First-principles data

With r²SCAN on r²SCAN+rVV10 geometries, we obtain for a surface F atom (bonded to Hf; 0.5 Å below the adsorbate-free surface's top heavy atom) beside reacted AlHMe2 (split into CH3Al (on F) and CH4 (with no bond to the surface)) on fluorinated (-111) facet of m-HfO2 (θ_F = 18.3 nm⁻²) (adsorption density 0.76 nm⁻²) (remark: the surface is metastable, as it has a lower form; other products may be lower) a Bader atomic charge q(F) in the electronic ground state of -0.68 e and a final-state Bader charge of F, including the core-hole charge of 0.04 e.
Calculations on the Si impurity on the (111) surface of Co (Fm-3m, No. 225) (unreconstructed vicinal (332) surface, close-packed B-type steps (triangular microfacet), terrace width 11.3 Å, one Si atom per 7.3 Å of step length) with r²SCAN+rVV10 on rescaled PBEsol geometries (remark: this method missed its lab check) yield a step binding energy (most stable step site vs. most stable terrace site, positive if the step is favored) of 0.23 eV, a ΔE_step per unit step length (Si, terrace → step) of -31 meV/Å, a log10 enrichment factor of the preferred step site over the preferred terrace site from dilute-limit Boltzmann statistics at 25 °C of 3.9, a log10 enrichment factor of the preferred step site over the preferred terrace site from dilute-limit Boltzmann statistics at 200 °C of 2.4 and a log10 enrichment factor of the preferred step site over the preferred terrace site from dilute-limit Boltzmann statistics at 400 °C of 1.7.
Calculations on gaseous LuI2 (name: lutetium diiodide) with binary-encounter-Bethe (BEB) theory on G0W0 levels//ωB97X-D3(BJ) (remark: not checked against measurements) yield a total electron impact ionisation cross-section at 50 eV of 15.9 Å², a total electron impact ionisation cross-section at 70 eV of 15.7 Å², a total electron impact ionisation cross-section at 100 eV of 14.5 Å², a total electron impact ionisation cross-section at 200 eV of 11.0 Å², a total electron impact ionisation cross-section at 500 eV of 6.58 Å² and a total electron impact ionisation cross-section at 1000 eV of 4.18 Å².
Calculations on tetragonal (P4mm) PbTiO3(001) sandwiched between short-circuited Pt(001) electrodes (film of 17 cation planes ending in PbO, fcc Pt taking the film's in-plane lattice, abrupt single-domain model, one complete Ba layer replacing the outermost cations at the top interface, top interface at the tail of P) with r²SCAN+rVV10 (remark: not checked against measurements) yield a change in conduction band offset at the top electrode relative to the stoichiometric interface of 0.25 eV.
With RPBE on rescaled rev-vdW-DF2 geometries, we obtain for outward diffusion of C at the Si/Ti-terminated C54-TiSi2(131) surface (axes a < b < c, 1.4 C atoms/nm², from its most stable site 2.15 to 4.3 Å deep to that up to 2.15 Å deep) (remark: not checked against measurements) a zero-point-exclusive overall barrier height of 0.57 eV.
With RPBE + defect scattering theory, we obtain for the vacancy–nitrogen complex (V_{Rh}–N_{i}) in Rh2Si (Pnma, No. 62) (4c-site Rh vacancy, first neighbor Si at 2.47 Å) (remark: not checked against measurements) an orientationally averaged specific residual resistivity (dilute limit) of 52.8 μΩ cm per at.%.
With r²SCAN on HSE06 geometries, we obtain for germanium on the hafnium site (Ge_{Hf}) in zircon-type HfSiO4 (charge +1, spin 1/2, about C1 symmetry, nucleus: Ge with 6 O at 1.89 to 2.01 Å, part of the defect, 2.91 Å from the atom with the most spin) a local spin population from Voronoi analysis of -0.002 electrons.
With DFT (r2SCAN), we obtain for a Ga atom (with a share of the trapped electrons; neighbours O at 1.96, 1.96 and 1.96 Å; nearest metal In at 2.67 Å; 1.53 Å from the defect) at an O vacancy with one H 2.0 Å away (charge -1; as H on metal; the missing O was bonded to 1 In and 2 Ga; the metals nearest to the vacant site are Ga at 1.5 Å, In at 1.6 Å, Ga at 2.3 Å, Ga at 3.3 Å and Zn at 3.6 Å) in amorphous In-Ga-Zn oxide (In:Ga:Zn = 1:4:1) (remark: such values missed their lab check; a learned potential made the glass; metals trap two of the electrons, and in HSE06 such forms are almost never as stable as charge +1) a ⁷¹Ga C_Q of -16.9 MHz and an asymmetry ηQ of the quadrupole coupling tensor of 0.31.
Calculations on the sulfur–sulfur complex (S_{C}–S_{C}) in diamond (C) (charge +2, atom: C with 3 C at 1.52 to 1.54 Å and 1 S at 1.68 Å, 1.7 Å from the defect) with HSE06 ΔSCF on r²SCAN geometries (remark: such values missed their lab check; one k-point can split like atoms by about 0.3 eV) yield an EB(C 1s) − EB(C 1s, perfect crystal) of 2.50 eV.
With hybrid DFT (HSE06), we obtain for arsenic on the indium site (As_{In}) in zinc-blende InP (F-43m, No. 216) (net magnetization 1 μB (q = +1), 0 μB (q = 0)) an offset ΔQ of the potential energy curve minima for charge states +1 and 0 of 1.68 amu^½ Å and a largest atom displacement on changing charge state, +1/0 of 0.08 angstrom.
With DFT (r2SCAN), we obtain for an ordered alloy with As substituting for 1 of 16 Ru atoms in Ru (P63/mmc, No. 194) (neutral Ru15As supercell, space group P-6m2, uniaxial tension along [0001], all other stress components relaxed) (remark: run without spin, though a magnetic state lies lower at the highest stress) a [2-1-10] lateral strain at a longitudinal tensile strain of 11.1% of -2.1 %, a [2-1-10] lateral strain at a longitudinal tensile strain of 12.5% of -2.4 % and a [2-1-10] lateral strain at a longitudinal tensile strain of 15% of -2.8 %.
With PBEsol with a finer k-mesh on r²SCAN+rVV10 geometries, we obtain for a wurtzite-structured Zn0.67Mg0.33O(0001) thin film with rhenium (0001) top and bottom electrodes shorted together (8 cation layers thick, ordered alloy with zigzag minority-cation chains, hcp Re strained to match the film, single domain) (remark: the same calculation in r2SCAN+rVV10 missed its lab check; an interface reacted; a band edge is near the Fermi level in r2SCAN+rVV10, so carriers may spill into the film; includes any change in the interface's bonding) a Φn(P away from electrode) − Φn(P toward electrode) of -0.78 eV.
Calculations on an ordered alloy with Al substituting for 1 of 8 Ga atoms in GaAs (F-43m, No. 216) (neutral Ga7AlAs8 supercell, space group F-43m, (111)[11-2] shear, all other stress components relaxed) with DFT (r2SCAN) yield a separation of the gallium–arsenic neighbours most extended by the load when sheared to 17.5% strain of 2.485 angstrom, a separation of the gallium–arsenic neighbours most extended by the load when sheared to 21% strain of 2.496 angstrom, a separation of the gallium–arsenic neighbours most extended by the load when sheared to 24.5% strain of 2.508 angstrom, a separation of the gallium–arsenic neighbours most extended by the load when sheared to 28% strain of 2.520 angstrom, a separation of the gallium–arsenic neighbours most extended by the load when sheared to 31.5% strain of 2.534 angstrom and a separation of the gallium–arsenic neighbours most extended by the load when sheared to 35% strain of 2.548 angstrom.
With HISS, we obtain for one added water molecule (whole or as two hydroxyls) in amorphous Ga-Zn oxide (Ga:Zn = 2:1) (mean over sites beside voids, Fermi level at the conduction band minimum, against water vapour) (remark: a learned potential made the glass; not checked against measurements, and a related check on crystals missed; without dispersion) a formation energy for the two-OH form at charge 0 of -0.80 eV and a formation energy of the undissociated molecule at charge 0 of -0.52 eV.
Calculations on phosphorus on the oxygen site (P_{O}) in wurtzite ZnO (M_tot = 0 μ_B at q = +5, M_tot = 1 μ_B at q = +4, metastable state at q = +5) with DD-r²SCAN + one-dimensional multiphonon theory with HSE06 coupling (remark: it has rearranged away from the named sites; the same atoms are lower as another defect; one charge is never the lowest (negative U); an unsure charge correction; from an extrapolated curve; near or past the s-wave limit, so it only shows fast capture; such values missed their lab check badly, and real capture can be far faster) yield an electron capture cross-section σn at 300 K via direct multiphonon emission, defect charge q = +5 before capture of 4.9e-12 cm².
With ωB97M-V//ωB97X-D3(BJ), we obtain for the gas-phase reaction SiH(CH3)3 + HBr → SiHBr(CH3)2 + CH4 an Eckart tunneling coefficient of the highest-lying transition state at 100 °C of 1.1, an Eckart tunneling coefficient of the highest-lying transition state at 200 °C of 1, an Eckart tunneling coefficient of the highest-lying transition state at 300 °C of 1 and an Eckart tunneling coefficient of the highest-lying transition state at 400 °C of 1.
With r²SCAN+rVV10, we obtain for the reaction O-Co(acac)2* + H2O → O-Co(OH)(acac)* + Hacac (co-reactant's ligand exchange; following O-H* + Co(acac)3 → O-Co(acac)2* + Hacac; the grafted Co is bonded to one O and one OH of the surface) on silanol-terminated SiO2(101) in the α-cristobalite structure, αOH = 4.9 OH/nm² (single silanols only) (A = 1.63 nm² per surface cell) (remark: a structure isn't fully relaxed) a difference in zero-point energy between the transition state and the separated reactants of 0.09 eV, a change in zero-point energy on adsorption, before reaction of 0.15 eV and a zero-point energy correction to the reaction energy from the separated reactants to the separated products of 0.03 eV.
Calculations on an N atom (bonded to 2 C and Hf, and to Ta of the surface; one of 3 alike) of intact adsorbed HfCp(NMe2)3 on clean (100) facet of the cubic polymorph of TaN (distorted structure) (adsorption density 0.65 nm⁻²) with r²SCAN ΔSCF on r²SCAN+rVV10 geometries (remark: not checked against measurements; the thin slab distorts; the surface is metastable, as it has a lower form; the slab is probably too thin, so it may be 0.4 eV off; a bond of the surface opens) yield a core-level N 1s binding-energy shift (relative to N bonded to 2 C and Hf in gaseous HfCp(NMe2)3, a mean over 3 such atoms, after adding the adsorbate-free surface's work function) of -0.58 eV, an initial-state part of the N 1s shift (relative to N bonded to 2 C and Hf in gaseous HfCp(NMe2)3, a mean over 3 such atoms, after adding the adsorbate-free surface's work function) of 1.38 eV and a final-state (screening) part of the N 1s shift (relative to N bonded to 2 C and Hf in gaseous HfCp(NMe2)3, a mean over 3 such atoms, after adding the adsorbate-free surface's work function) of -1.96 eV.
With DLPNO-CCSD(T)/CBS//B3LYP-D4 plus ωB97M-V/SMD solvation with no outer waters and a literature proton hydration energy, we obtain for the loss of H⁺ from the neutral complex [SnCl2(H2O)] to give [SnCl2(OH)]⁻ in water (remark: the same calculation in ωB97M-V/SMD missed its lab check; the method's mean absolute error on like measurements is 4.4 log units) an acid ionization constant (pK_a) at 25 °C of 4.5.
With LAK on r²SCAN geometries, we obtain for an O atom (bonded to 1 Ga and 3 Zn at 1.81 to 2.28 Å) in amorphous Ga-Zn oxide (Ga:Zn = 1:1) (defect-free, quenched sample 6) (remark: such values missed their lab check; a learned potential made the glass; the sign means little, as η is near 1) an electric quadrupole coupling constant C_Q of the O-17 nucleus of -4.03 MHz.
With transition-state theory on rev-vdW-DF2 with r²SCAN+rVV10's prefactor, we obtain for a single Co atom adsorbed on monolayer 1T-PtS2 (remark: the same calculation in r2SCAN+rVV10 missed its lab check on barriers) a hopping rate per path in the easiest direction at 25 °C of 3.6e+08 s⁻¹, a hopping rate per path in the easiest direction at 100 °C of 2.4e+09 s⁻¹, a hopping rate per path in the easiest direction at 250 °C of 2.1e+10 s⁻¹ and a hopping rate per path in the easiest direction at 400 °C of 7.1e+10 s⁻¹.
Calculations on the silicon–arsenic complex (Si_{C}–As_{Si}) in 4H-SiC (4H polytype, charge 0, spin 1/2, on the hexagonal site of C and the quasi-cubic site of Si, about Cs symmetry, nucleus: Si with 3 Si at 2.16 to 2.18 Å and 1 As at 2.21 Å, part of the defect, 2.21 Å from the atom with the most spin) with PBEsol on HSE06 geometries (remark: this charge is never the stable one) yield a local spin population from Voronoi analysis of 0.004 electrons.
With B2GP-PLYP-D3(BJ)//ωB97X-D3(BJ), we obtain for the electron-induced cleavage of a free Co(CF3)(CO)4 molecule into neutral Co(CF3)(CO)3, the CO⁺ fragment ion and 2 outgoing electrons (remark: not checked against measurements; a ground state's spin is unsure) a thermochemical threshold Eth(0 K) of 15.86 eV.
Calculations on an O atom (bonded to 3 In; 2.86 Å from the defect) at an O vacancy holding two H (charge 0; as two H on metals; the missing O was bonded to 2 In and 2 Zn; nearest metals Zn at 1.9 Å, In at 2.4 Å, Zn at 2.6 Å, In at 2.8 Å and Zn at 3.0 Å) in amorphous indium zinc oxide with an atomic In:Zn ratio of 1:2 with DFT (r2SCAN) (remark: such values missed their lab check; a learned potential made the glass) yield an electric quadrupole coupling constant C_Q of the O-17 nucleus of 4.98 MHz and an asymmetry ηQ of the quadrupole coupling tensor of 0.24.
Calculations on interstitial H in a non-crystalline In-Si-Zn mixed oxide (In:Si:Zn = 3:1:2 by moles of metal) (N = 145 atoms, sample 1, EF − E_CBM = 0, with respect to ½H2) with hybrid DFT (HSE06) (remark: a learned potential made the glass; not checked against measurements) yield a defect formation energy at the lowest-energy site, q = +1 of -1.06 eV and a ΔEf(q = -1) at the lowest-energy site, with q = -1 limited to the hydride of 0.92 eV.
With ωB97M-V/SMD//B3LYP-D4, we obtain for Ge silicate Ge-O scission by HF with H3O⁺ (aqueous, cluster model GeF3-OSi(OH)3) (3 more waters included explicitly, 1 mol dm⁻³ etchant with its components already associated, proceeds associatively) (remark: this method missed its lab check) a ΔEel(separated reactants → reactant complex) of -43.3 kJ mol⁻¹, a relative electronic energy of the first intermediate (adduct, separated reactants = 0) of -99.3 kJ mol⁻¹, a ΔEel(TS2, Ge–O formation) vs. separated reactants of -84.3 kJ mol⁻¹, a ΔEel(separated reactants → adduct IM2) of -116.7 kJ mol⁻¹, an electronic energy ΔE of the third TS (transfer of H) measured from the isolated reactants of -97.1 kJ mol⁻¹ and an electronic energy of adduct INT3 minus the sum of the electronic energies of the isolated reactants of -118.7 kJ mol⁻¹.
With r²SCAN+rVV10, we obtain for SiH2Cl2 adsorbed on the clean Cu(110) surface (coverage 0.93 × 10¹⁴ cm⁻², molecular state) (remark: this method missed its lab check; at best metastable, as a reacted form is lower in r2SCAN+rVV10) an Ead (negative values indicate attraction to the surface) of -1.38 eV.
Calculations on the reaction Si-O + H2 → Si-H + H-O of one molecule with one Si-O bond in a-La2Si2O7 (at a representative 1.61 Å Si–O bond, with the attacked Si coordinated by 4 O, and the leaving O by 1 Si and 2 La at 95° and 139° to that bond) with r²SCAN on r²SCAN+rVV10 geometries (remark: not checked against measurements; a learned potential made the glass; the search is unsure in glasses with a metal) yield a pre-reaction complex (PRC) formation energy from the free gas molecule and the empty glass host of 0.41 eV.
With DFT-PBEsol, we obtain for Co grain-boundary diffusion in fcc Rh along the Σ5 (210)[001] symmetric tilt boundary (remark: the same calculation in r2SCAN missed its lab check) a Co–V pair migration energy along [001] (Rh sites) of 1.37 eV, a Co–V pair migration energy along [1-20] (Rh sites) of 1.72 eV, a diffusion barrier of the Co interstitial or interstitialcy along [001] of 1.41 eV and a diffusion barrier of the Co interstitial or interstitialcy along [1-20] of 2.05 eV.
Calculations on the reaction Ga-O + HBr → Ga-Br + H-O of one molecule with one Ga-O bond in a-InGaZnO4 (representative Ga–O bond of 1.89 Å, attacked Ga 5-coordinated by O, leaving O bonded to 2 Ga, 1 Zn and 1 In at 97°, 99° and 136° to the bond) with r²SCAN+rVV10 (remark: this method missed its lab check on reaction energies; a learned potential made the glass; other bonds change too; the search is unsure in glasses with a metal; the molecule falls apart with no barrier; the attacked bond doesn't fully break; includes a lasting rearrangement of the glass) yield an energy change on reaction, starting from the free gas and the gas-free glass (negative when favoured) of 0.92 eV.
With r²SCAN+rVV10, we obtain for a Mo atom (in MoO2; bonded to 2 O, and to 2 Ge of the surface) of the adsorbed product of the step MoO2Cl* → MoO2* + Cl* (earlier: MoO2Cl2 dissociates at its bond to Cl) on clean Ge(100)-p(2×2) with buckled dimers (adsorption density 0.78 nm⁻²) (remark: the product may have lower forms) a minimum Mo–O bond length of 1.69 angstrom, a largest bonded Mo–O distance of 1.88 angstrom, a shortest Mo–Ge bond length to the surface of 2.43 angstrom, a maximum bond length r_max(Mo–Ge_surf) of 2.55 angstrom and a z coordinate relative to the highest non-hydrogen atom of the slab without adsorbate of 0.6 angstrom.
Calculations on gaseous AlMe2(NMe2) (name: (dimethylamido)dimethylaluminium) with binary-encounter-Bethe (BEB) theory on G0W0 levels//ωB97X-D3(BJ) (remark: not checked against measurements) yield a total electron impact ionisation cross-section at 70 eV of 18.5 Å², a total electron impact ionisation cross-section at 100 eV of 17.7 Å², a total electron impact ionisation cross-section at 200 eV of 13.8 Å², a total electron impact ionisation cross-section at 500 eV of 7.92 Å² and a total electron impact ionisation cross-section at 1000 eV of 4.76 Å².